Q: What does r2SCAN+rVV10 on rev-vdW-DF2 geometries give for an ordered monolayer of the phosphonic acid C10H6F17O3P (R-PO(OH)2 → RPO3H* + ½ H2, R = 1H,1H,2H,2H-perfluorodecyl) on clean Cu(111) (remark: not checked against measurements; a small difference, which magnifies errors)?
A: The incremental reaction energy per added molecule (2.60 → 3.04 nm⁻², negative if exothermic) is -4.7 eV and the incremental reaction energy per added molecule (3.04 → 3.64 nm⁻², negative if exothermic) is -3.3 eV.

Q: What does r2SCAN+rVV10 give for an inhibitor layer of (dimethylamino)trimethylsilane (bound by SiMe3(NMe2) + H* → SiC3H9* + C2H7N) on a-SiO2 with an OH site density of 4.1 sites/nm² (1.45 nm² cell) (remark: this method missed its lab check on layers' densities and losses; one patch of a glass that a learned potential made; the slab has a lower form)?
A: The ΔE_rxn per added molecule, 0 → 0.7 nm⁻² is -1.06 eV, the ΔE_rxn per added molecule, 0.7 → 1.4 nm⁻² is -1.03 eV, the ΔE_rxn per added molecule, 1.4 → 2.1 nm⁻² is -0.81 eV, the ΔE_rxn per added molecule, 2.1 → 2.8 nm⁻² is -0.66 eV and the ΔE_rxn per added molecule, 2.8 → 3.4 nm⁻² is -0.21 eV.

Task: estimate the rev-vdW-DF2 result for an ordered monolayer of the alcohol C18H38O (R-OH → RO* + H*, R = octadecyl, H* on a surface anion) on pristine α-Al2O3(0001) (remark: not checked against measurements; a small difference, which magnifies errors).
Answer: incremental reaction energy per added molecule (2.56 → 3.41 nm⁻², negative if exothermic) -3.2 eV and incremental reaction energy per added molecule (3.41 → 5.11 nm⁻², negative if exothermic) -2.6 eV

Q: What does r2SCAN+rVV10 on rev-vdW-DF2 geometries give for an ordered monolayer of the phosphonic acid C12H27O3P (R-PO(OH)2 → RPO3H* + H*, R = dodecyl, H* on a surface anion) on (-111) face of bare monoclinic ZrO2 (remark: not checked against measurements; a small difference, which magnifies errors; at one density or more, a proton has passed between the heads, so the equation gives their average form; at one density or more, protons moved, so the layer isn't quite the equation's product)?
A: The incremental reaction energy per added molecule (2.25 → 4.51 nm⁻², negative if exothermic) is -2.8 eV.

Q: What does rev-vdW-DF2 give for an ordered monolayer of the carboxylic acid C13H23F3O2 (R-COOH → RCOO* + H*, R = 12,12,12-trifluorododecyl, H* on a surface anion) on adsorbate-free Cu2O(111) (remark: not checked against measurements; a non-stoichiometric surface may be more stable; a small difference, which magnifies errors; at one density or more, protons moved, so the layer isn't quite the equation's product; at one density or more, includes a rearrangement of the surface)?
A: The incremental reaction energy per added molecule (2.15 → 3.23 nm⁻², negative if exothermic) is -2.9 eV.

Q: What does RPBE//r2SCAN+rVV10 give for an inhibitor layer of (diethylamino)trimethylsilane (bound by SiMe3(NEt2) → SiC7H18N* + ½ H2) on bare Ru(0001) (1.57 nm² cell) (remark: r2SCAN+rVV10 missed its lab check on layers' densities and losses; its electronic state is in doubt)?
A: The ΔE_rxn per added molecule, 1.9 → 2.5 nm⁻² is 2.92 eV.

Q: What does optB88-vdW on rev-vdW-DF2 geometries give for an ordered monolayer of the amine C10H6F17N (R-NH2 → RNH2*, R = 1H,1H,2H,2H-perfluorodecyl) on bare (101)-oriented anatase TiO2 substrate (remark: not checked against measurements; a small difference, which magnifies errors)?
A: The incremental reaction energy per added molecule (2.07 → 2.58 nm⁻², negative if exothermic) is -2.5 eV and the incremental reaction energy per added molecule (2.58 → 3.45 nm⁻², negative if exothermic) is -2.2 eV.

Task: estimate the r2SCAN+rVV10 result for an inhibitor layer of acetone (bound by acetone → C3H5O* + ½ H2) on clean Mo(110) (1.54 nm² cell) (remark: this method missed its lab check on layers' densities and losses).
Answer: ΔE_rxn per added molecule, 3.9 → 4.6 nm⁻² -0.57 eV and ΔE_rxn per added molecule, 4.6 → 5.2 nm⁻² 0.08 eV

Q: What does HSE06-D3(BJ)//r2SCAN+rVV10 give for an inhibitor layer of 1,3-dimethylimidazol-2-ylidene (bound by IMe + H* → C5H9N2*) on amorphous HfO2 with 6.7 OH per nm² (1.19 nm² cell) (remark: r2SCAN+rVV10 missed its lab check on layers' densities and losses; one more molecule would fit; one patch of a glass that a learned potential made)?
A: The ΔE_rxn per added molecule, 0 → 0.8 nm⁻² is -1.92 eV and the ΔE_rxn per added molecule, 0.8 → 1.7 nm⁻² is -1.11 eV.

Task: estimate the HSE06-D3(BJ)//r2SCAN+rVV10 result for an inhibitor layer of butanethiol (bound by BuSH + OH* → C4H9S* + H2O) on amorphous InGaZnO4 with 6.9 OH per nm² (1.16 nm² cell) (remark: r2SCAN+rVV10 missed its lab check on layers' densities and losses; one patch of a glass that a learned potential made; the slab has a lower form).
Answer: ΔE_rxn per added molecule, 0 → 0.9 nm⁻² -0.96 eV, ΔE_rxn per added molecule, 0.9 → 1.7 nm⁻² -0.78 eV, ΔE_rxn per added molecule, 1.7 → 2.6 nm⁻² -0.71 eV, ΔE_rxn per added molecule, 2.6 → 3.4 nm⁻² -0.79 eV, ΔE_rxn per added molecule, 3.4 → 4.3 nm⁻² -0.40 eV and ΔE_rxn per added molecule, 4.3 → 5.2 nm⁻² -0.32 eV

Task: estimate the BEEF-vdW on rev-vdW-DF2 geometries result for an ordered monolayer of the phosphonic acid C11H25O4P (R-PO(OH)2 → RPO3H* + ½ H2, R = 11-hydroxyundecyl) on clean Co(0001) (remark: not checked against measurements; a small difference, which magnifies errors).
Answer: incremental reaction energy per added molecule (3.17 → 3.81 nm⁻², negative if exothermic) -0.8 eV and incremental reaction energy per added molecule (3.81 → 4.76 nm⁻², negative if exothermic) -3.2 eV

Q: What does HSE06-D3(BJ)//r2SCAN+rVV10 give for an inhibitor layer of pyridine (bound by pyridine + H* → C5H6N*) on OH-terminated a-WO3 (4.1 OH/nm²) as a model for tungsten native oxide (1.46 nm² cell) (remark: r2SCAN+rVV10 missed its lab check on layers' densities and losses; one patch of a glass that a learned potential made; this layer may not form)?
A: The ΔE_rxn per added molecule, 0 → 0.7 nm⁻² is -1.32 eV.

Task: estimate the r2SCAN+rVV10 result for an inhibitor layer of ethanol (bound by EtOH → C2H5O* + ½ H2) on bare TiN(100) (1.78 nm² cell) (remark: this method missed its lab check on layers' densities and losses).
Answer: ΔE_rxn per added molecule, 4.5 → 5.6 nm⁻² -1.65 eV, ΔE_rxn per added molecule, 5.6 → 6.2 nm⁻² -0.93 eV, ΔE_rxn per added molecule, 6.2 → 6.7 nm⁻² -1.38 eV and ΔE_rxn per added molecule, 6.7 → 7.3 nm⁻² -0.34 eV

Task: estimate the optB88-vdW//r2SCAN+rVV10 result for an inhibitor layer of p-toluidine (bound by toluidine → C7H8N* + ½ H2) on clean W(110) (1.48 nm² cell) (remark: r2SCAN+rVV10 missed its lab check on layers' densities and losses).
Answer: ΔE_rxn per added molecule, 0 → 0.7 nm⁻² -2.75 eV, ΔE_rxn per added molecule, 0.7 → 1.3 nm⁻² -2.61 eV, ΔE_rxn per added molecule, 1.3 → 2 nm⁻² -1.46 eV and ΔE_rxn per added molecule, 2 → 2.7 nm⁻² 0.78 eV

Q: What does r2SCAN+rVV10 on rev-vdW-DF2 geometries give for an ordered monolayer of the thiol C4H10S (R-SH → RS* + H*, R = butyl, H* on a surface anion) on bare rutile SnO2(110) (remark: not checked against measurements; sensitive to the slab's thickness; a small difference, which magnifies errors)?
A: The incremental reaction energy per added molecule (2.33 → 3.11 nm⁻², negative if exothermic) is -1.6 eV.

Q: What does rev-vdW-DF2//r2SCAN+rVV10 give for an inhibitor layer of HCOOH (bound by HCOOH + NH2* → CHO2* + NH3) on amorphous Si3N4 with 4.3 NH2 and 4.3 NH per nm² (1.16 nm² cell) (remark: r2SCAN+rVV10 missed its lab check on layers' densities and losses; one patch of a glass that a learned potential made; the slab has a lower form)?
A: The ΔE_rxn per added molecule, 0 → 0.9 nm⁻² is -0.67 eV, the ΔE_rxn per added molecule, 0.9 → 1.7 nm⁻² is -0.43 eV, the ΔE_rxn per added molecule, 1.7 → 2.6 nm⁻² is -0.39 eV, the ΔE_rxn per added molecule, 2.6 → 3.4 nm⁻² is -0.31 eV and the ΔE_rxn per added molecule, 3.4 → 4.3 nm⁻² is -0.31 eV.

Q: What does r2SCAN+rVV10 give for an inhibitor layer of butanal (bound by butanal + H* → C4H9O*) on dimerized Si(100)-(2×1) surface saturated with one H atom per dimer atom (1.18 nm² cell) (remark: this method missed its lab check on layers' densities and losses; this layer may not form)?
A: The ΔE_rxn per added molecule, 5.1 → 5.9 nm⁻² is -1.82 eV and the ΔE_rxn per added molecule, 5.9 → 6.8 nm⁻² is -1.56 eV.

Q: What does HSE06-D3(BJ)//r2SCAN+rVV10 give for an inhibitor layer of 3-hexyne (bound by hexyne + H* → C6H11*) on w-CoO(0001) with a bridging OH density of 5.7 × 10¹⁴ cm⁻² (Co native oxide model) (1.40 nm² cell) (remark: r2SCAN+rVV10 missed its lab check on layers' densities and losses; this layer may not form)?
A: The ΔE_rxn per added molecule, 0 → 0.7 nm⁻² is -2.00 eV, the ΔE_rxn per added molecule, 0.7 → 1.4 nm⁻² is -2.06 eV, the ΔE_rxn per added molecule, 1.4 → 2.1 nm⁻² is -1.83 eV, the ΔE_rxn per added molecule, 2.1 → 2.8 nm⁻² is -1.71 eV and the ΔE_rxn per added molecule, 2.8 → 3.6 nm⁻² is -1.04 eV.